{"compound": "wurtzite GaN with Be on 12.5% of the cation sites and Ge on 12.5% of the cation sites", "system": "stress-free, one quasi-random Ga36Be6Ge6N48 cell, single domain", "method": "LDA", "remark": "not checked against measurements", "elastic stiffness C11 [GPa]": 370, "elastic stiffness C12 [GPa]": 132, "elastic stiffness C13 [GPa]": 96, "elastic stiffness C33 [GPa]": 402, "elastic stiffness C44 [GPa]": 99}
{"compound": "non-crystalline In–Ga–Zn oxide with [In]:[Ga]:[Zn] = 10:1:1", "system": "Ga atom (bonded to 4 O; 1.97 Å from the defect) at an O vacancy (charge +2; the missing O was bonded to 3 In and 1 Ga; nearest metals Ga at 2.0 Å, In at 2.3 Å, In at 2.4 Å, In at 2.9 Å and In at 3.5 Å)", "method": "r²SCAN", "remark": "not checked against measurements; a learned potential made the glass; includes a lasting rearrangement of the glass; without the cell's charged background, about 0.2 eV higher per unit of positive charge; with the core hole its sign may differ", "Ga 1s binding energy shift in the initial-state approximation, relative to the Ga mean in the pristine film [eV]": -0.13, "defect-induced initial-state shift in the Ga 1s binding energy of the same atom [eV]": -0.17}
{"compound": "ScF3 (100) facet at its site of sixfold coordination", "system": "reaction ScI3* → Sc vacancy + ScI3(g) at a top Sc atom (originally bonded to 6 F), A = 1.62 nm² per surface cell", "method": "HSE06-D3(BJ)//r2SCAN+rVV10", "remark": "not checked against measurements; a state may be metastable; includes a rearrangement of the surface; the vacancy's form may be peculiar to r2SCAN+rVV10", "E_des(etch product) [eV]": 4.61}
{"compound": "MoI4(ad) → MoI3(ad) + I(ad) on β-Mo2N(001) (Mo/N-terminated)", "method": "harmonic transition-state theory on RPBE//rev-vdW-DF2", "remark": "the program warned about an electronic state; it probably has a faster way to split; no saddle, as the path falls straight to the products; a reactant or product has no intact minimum; further bonds break past the saddle", "log10 of the reverse rate coefficient in s⁻¹ per surface site at 300 °C, for unit coverages of the reacting species": 11.5}
{"compound": "interstitial H in amorphous In-Ga-Sn-Zn oxide (In:Ga:Sn:Zn = 2:1:1:2)", "system": "145-atom sample no. 2", "method": "HSE", "remark": "a learned potential made the glass; not checked against measurements; the RPA puts such levels lower in energy; the trap may ionise in a larger cell", "energy separation EC − ET for the +1/-1 transition between the lowest-energy sites of the two charge states [eV]": -0.77}
{"compound": "gas-phase formation of SiHBrI2 and H2 from SiH2I2 and HBr by protonolysis", "method": "ωB97M-V//ωB97X-D3(BJ)", "remark": "this method missed its lab check on activation energies", "enthalpy of activation at 298 K (singlet pathway, from separated reactants) [kJ mol⁻¹]": 154.8}
{"compound": "indium gallium zinc oxide", "space_group": "P2/m", "system": "Tc incorporated on the Ga sublattice, Ga and Zn ordered in rows, charge 0, spin 2, about Cs symmetry, nucleus: Ga with 5 O at 1.91 to 2.02 Å, 3.15 Å from the atom with the most spin", "method": "r2SCAN on HSE06 geometries", "remark": "the isotropic part lacks core polarization; in a test radical the isotropic part was over 25% off the all-electron value", "isotropic hyperfine parameter a(⁶⁹Ga) [MHz]": 29.3, "Ga-69 dipolar hyperfine constant A_dip (A∥ = A_iso + 2A_dip) [MHz]": 0.93}
{"compound": "wurtzite gallium nitride", "space_group": "#186", "system": "Pt(Ga), charge state -1, 2 unpaired electrons, free-carrier scattering neglected, directionally averaged", "method": "HSE06 (partly with r2SCAN force constants) + T-matrix and Boltzmann transport", "remark": "the same calculation in r2SCAN missed its lab check on dopants that give free carriers; the defect's scattering is probably a little low; leaves out scattering by the defect's spin or reorientation", "κL at room temperature with 1 × 10¹⁷ defects/cm³ [W m-1 K-1]": 233, "kL (300 K, defect conc. 1e18 cm⁻³) [W m-1 K-1]": 213, "phononic thermal conductivity at room temperature with 1 × 10¹⁹ defects per cubic centimetre [W m-1 K-1]": 156, "phonon thermal conductivity at room temperature and a defect density of 1 × 10²⁰ cm⁻³ [W m-1 K-1]": 63.2}
{"compound": "alpha-quartz silica", "space_group": "#154", "system": "O(i)–Zr(Si) pair, spin state with total moment 1 μB for defect charge -1 and 0 μB for defect charge -2, metastable form of the defect at charge -2", "method": "r²SCAN", "remark": "such energies were too low in their lab check", "vertical emission energy for radiative capture of an electron by the defect in charge state -1 [eV]": 0.72, "vertical defect-to-conduction-band transition energy, initial charge -2 [eV]": 4.78, "Eem^vert (h⁺ capture, initial q = -2) [eV]": 1.83, "vertical photoionization energy for hole emission from charge state -1 [eV]": 5.88}
{"compound": "supported Nb_5 cluster on bare GaAs(110)", "system": "lowest-lying isomer found, unreacted with the support", "method": "rev-vdW-DF2", "remark": "the same calculation in r2SCAN+rVV10 missed its lab check; an atom lies within the surface; rests on an intact structure that is metastable against reacting with the surface; the program warned about an electronic state", "binding energy per atom relative to free atoms (positive = bound) [eV]": 6.05}
{"compound": "the reaction SiH3N(C(CH3)(NCH(CH3)2))(CH(CH3)2)* → SiH2N(C(CH3)(NCH(CH3)2))(CH(CH3)2)* + H* on Co(0001)", "method": "RPBE//rev-vdW-DF2", "remark": "the path may rise further; it probably has a faster way to split; only an estimate, as no saddle converged; further bonds break past the saddle", "Ea,app (from the gas-phase reactant) [eV]": 1.27}
{"compound": "gas-phase ligand exchange Co(acac)2 + AlH(CH3)2 → CoH(acac) + Al(acac)(CH3)2", "system": "acac: acetylacetonate", "method": "transition-state theory with Eckart tunneling on PBE0-D3(BJ)//ωB97X-D3(BJ)", "remark": "not checked against measurements; in ωB97M-V at 300 °C it's limited by collisions, so only an upper bound; overstated, as the saddle lies below the reactants", "log₁₀[k∞(100 °C)/(cm³ molec⁻¹ s⁻¹)]": -9.5, "log₁₀[k∞(200 °C)/(cm³ molec⁻¹ s⁻¹)]": -9.4, "log₁₀[k∞(300 °C)/(cm³ molec⁻¹ s⁻¹)]": -9.4, "log₁₀[k∞(400 °C)/(cm³ molec⁻¹ s⁻¹)]": -9.7}
{"compound": "the gas-phase protolysis NbCl5 + CH3C(O)OH → Nb(CH3C(O)O)Cl4 + HCl", "method": "transition-state theory with Eckart tunneling on CCSD(T)//ωB97X-D3(BJ)", "remark": "the same calculation in ωB97M-V missed its lab check on rates; overstated, as the saddle lies below the reactants; its basis overbinds saddles with such heavy atoms, so the barrier is probably too low", "log₁₀[k∞(100 °C)/(cm³ molec⁻¹ s⁻¹)]": -13.3, "log₁₀[k∞(200 °C)/(cm³ molec⁻¹ s⁻¹)]": -13.4, "log₁₀[k∞(300 °C)/(cm³ molec⁻¹ s⁻¹)]": -13.4, "log₁₀[k∞(400 °C)/(cm³ molec⁻¹ s⁻¹)]": -13.4}
{"compound": "splitting of surface-bound SiH3CH3 into adsorbed SiH2CH3 and one hydrogen adatom on the silicon-terminated (112) face of tetragonal WSi2 precovered with 8.0 chlorine atoms per square nanometer", "system": "lateral cell area: 1.24 nm²", "method": "harmonic transition-state theory on r2SCAN+rVV10//rev-vdW-DF2", "remark": "the same calculation in rev-vdW-DF2 missed its lab check on clean surfaces' barriers; the layer has a lower arrangement that the search missed; the surface itself rearranges; counts from the reactant's rearranged layer; the top may be too high, as its layer is in a higher form than the reactant's; may include a further rebuilding of the surface", "log10(reaction probability per collision from the gas) at 300 °C, site blocking by the layer ignored": -17.1}
{"compound": "H-terminated Ge(110) with one H per top-layer Ge atom", "system": "etch step (*Ge)(*GeH)GeCl2 + Cl2(g) → (*GeH)GeCl3 + *GeCl (Cl2 breaking the Ge-Ge back bond; once the site has reacted with 1 HCl), A = 1.36 nm² per surface cell", "method": "HSE06-D3(BJ)//r2SCAN+rVV10", "remark": "not checked against measurements", "energy change from the separated reactants to the product [eV]": -3.38}
{"compound": "2H-aluminum nitride", "system": "H(i)–B(Al) pair, total spin moment of 0 μB in the +1 charge state and 1 μB in the 0 charge state", "method": "HISS", "remark": "one charge is never the lowest (negative U); such values missed their lab check", "vertical emission energy for radiative capture of an electron by the defect in charge state +1 [eV]": 0.77, "vertical defect-to-conduction-band transition energy, initial charge 0 [eV]": 3.10, "Eem^vert (h⁺ capture, initial q = 0) [eV]": 3.52, "vertical photoionization energy for hole emission from charge state +1 [eV]": 5.85}